{"formula": "clean TiN(100)", "case": "ordered monolayer of the thiol C12H23F3S (R-SH → RS* + ½ H2, R = 12,12,12-trifluorododecyl), 3.2 molecules per square nanometre, with 2 in the computational cell", "xc": "rev-vdW-DF2", "number of gauche dihedrals in the tail chains [per cell]": 0, "average number of bonds formed with the substrate [per molecule]": 2, "average S–Ti bond length (molecule–surface) [Å]": 2.64}
{"formula": "bare Ta(110)", "case": "ordered monolayer of the phosphonic acid C8H19O3P (R-PO(OH)2 → RPO3* + H2, R = octyl), 5.21 molecules per nm², 2 per cell", "xc": "rev-vdW-DF2", "number of gauche dihedrals in the tail chains [per cell]": 0, "average number of bonds formed with the substrate [per molecule]": 5, "average O–Ta bond length (molecule–surface) [Å]": 2.26}
{"formula": "(111) face of bare iridium", "case": "ordered monolayer of the sulfonic acid C8H18O3S (R-SO3H → RSO3* + ½ H2, R = octyl), 3.93 molecules per square nanometre, with 1 in the computational cell", "xc": "rev-vdW-DF2", "number of gauche dihedrals in the tail chains [per cell]": 0, "average number of bonds formed with the substrate [per molecule]": 2, "average O–Ir bond length (molecule–surface) [Å]": 2.14}
{"formula": "clean GaN(10-10)", "case": "ordered monolayer of the phosphonic acid C6H6F9O3P (R-PO(OH)2 → RPO3H* + H*, R = 1H,1H,2H,2H-perfluorohexyl, H* on a surface anion), 2.03 molecules per square nanometre, with 1 in the computational cell", "xc": "rev-vdW-DF2", "remark": "protons moved, so the layer isn't quite the equation's product", "number of gauche dihedrals in the tail chains [per cell]": 0, "average number of bonds formed with the substrate [per molecule]": 2, "average O–Ga bond length (molecule–surface) [Å]": 1.85}
{"formula": "(111) face of bare silver", "case": "ordered monolayer of the phosphonic acid C11H25O3P (R-PO(OH)2 → RPO3H* + ½ H2, R = undecyl), 4.63 molecules per square nanometre, with 1 in the computational cell", "xc": "rev-vdW-DF2", "number of gauche dihedrals in the tail chains [per cell]": 0, "average number of bonds formed with the substrate [per molecule]": 3, "average O–Ag bond length (molecule–surface) [Å]": 2.40}
{"formula": "bare Mo(110)", "case": "ordered monolayer of the carboxylic acid C7H5F9O2 (R-COOH → RCOO* + ½ H2, R = 1H,1H,2H,2H-perfluorohexyl), 2.86 molecules per nm², 1 per cell", "xc": "rev-vdW-DF2", "remark": "a carboxylate has bent over, and binds through its carbon too", "number of gauche dihedrals in the tail chains [per cell]": 0, "average number of bonds formed with the substrate [per molecule]": 6, "average O–Mo bond length (molecule–surface) [Å]": 2.17, "average C–Mo bond length (molecule–surface) [Å]": 2.46}
{"formula": "bare CoSi2(111), ending in a Si-Co-Si trilayer", "case": "ordered monolayer of the thiol C18H38S (R-SH → RS* + ½ H2, R = octadecyl), 4.1 molecules per square nanometre, with 2 in the computational cell", "xc": "rev-vdW-DF2", "number of gauche dihedrals in the tail chains [per cell]": 0, "average number of bonds formed with the substrate [per molecule]": 2, "average S–Si bond length (molecule–surface) [Å]": 2.23, "average S–Co bond length (molecule–surface) [Å]": 2.31}
{"formula": "unmodified WO3(001) in the monoclinic phase", "case": "ordered monolayer of the carboxylic acid C7H5F9O2 (R-COOH → RCOO* + H*, R = 1H,1H,2H,2H-perfluorohexyl, H* on a surface anion), 1.84 molecules per square nanometre, with 1 in the computational cell", "xc": "rev-vdW-DF2", "remark": "protons moved, so the layer isn't quite the equation's product", "number of gauche dihedrals in the tail chains [per cell]": 0, "average number of bonds formed with the substrate [per molecule]": 1, "O_ads–W_surf bond distance [Å]": 2.24}